DFT results

1. Ru2IrSi3 (No. 123): TM (remark: doubtful: it includes the strain energy of another functional's geometry) formation enthalpy -0.66 eV atom⁻¹
2. MgAg2SiTe2S2 (No. 5): LDA (remark: doubtful: it includes the strain energy of another functional's geometry) formation enthalpy -0.43 eV atom⁻¹
3. Ti6W3CoNi2 (No. 65): r²SCAN (remark: doubtful: a missing or small moment may come from starting with too little spin, or none) formation enthalpy -0.17 eV atom⁻¹
4. ZnCP2 (No. 122): GGA-PBEsol formation enthalpy 0.56 eV atom⁻¹
5. Co7Cu3 (No. 156): OFR2 (remark: doubtful: it includes the strain energy of another functional's geometry) formation enthalpy 0.05 eV atom⁻¹
6. Mg2AgInSe4 (No. 8): HSE06 formation enthalpy -0.96 eV atom⁻¹
7. Ga2Te4S (No. 12): r2SCAN+D3(BJ) formation enthalpy -0.20 eV atom⁻¹
8. NiTi2O5 (No. 63): HSE06 formation enthalpy -2.77 eV atom⁻¹
9. V3Mo8 (No. 12): HSE06 (remark: doubtful: it includes the strain energy of another functional's geometry) formation enthalpy -0.12 eV atom⁻¹
10. Rh2CoSn (No. 139): MS1 (remark: doubtful: it includes the strain energy of another functional's geometry) formation enthalpy -0.37 eV atom⁻¹
11. BaIr (No. 194): PET-OMat-S (machine-learned potential) formation enthalpy -0.22 eV atom⁻¹
12. Ge2TeSe6 (No. 12): HSE06 (remark: doubtful: it includes the strain energy of another functional's geometry) formation enthalpy -0.05 eV atom⁻¹
13. CoNi2Cu2 (P-3m1): r²SCAN formation enthalpy 0.02 eV atom⁻¹
14. La4B2O3N2 (No. 8): GGA-PBEsol formation enthalpy -2.15 eV atom⁻¹
15. BaMg2P2O8 (No. 147): r²SCAN formation enthalpy -2.94 eV atom⁻¹
16. MgPt5Ag2 (I4/mmm): PET-MAD-S 1.6 (machine-learned potential) formation enthalpy -0.29 eV atom⁻¹
17. Zn2In2O5 (No. 160): PBEsol+D3 formation enthalpy -1.58 eV atom⁻¹
18. black ZnP2: r²SCAN formation enthalpy -0.33 eV atom⁻¹ [lab value: ZnP2 (phase not stated): formation enthalpy = -24.3 kcal/mol, or -0.351 eV/atom (298 K)]
19. Rb2TiBr2Cl4 (No. 139): PET-OMat-S+D3(BJ) (machine-learned potential) formation enthalpy -1.99 eV atom⁻¹
20. In2AlTeSe2 (No. 8): rev-vdW-DF2 formation enthalpy -0.46 eV atom⁻¹
21. CdIn4Sb4S (No. 160): SG4 (remark: doubtful: it includes the strain energy of another functional's geometry) formation enthalpy -0.08 eV atom⁻¹
22. MnRu4Ir (No. 6): GGA-PBEsol formation enthalpy 0.05 eV atom⁻¹
23. Zn12In (No. 139): HSE06 formation enthalpy 0.06 eV atom⁻¹
24. Cd4HgSeTe4 (No. 44): LDA (remark: doubtful: it includes the strain energy of another functional's geometry) formation enthalpy -0.32 eV atom⁻¹